Calculated properties

* Cd3K6O [C2/m]: rev-vdW-DF2 density of electronic states g(E) within roughly 0.2 eV on either side of the Fermi level 0.512 states/eV per atom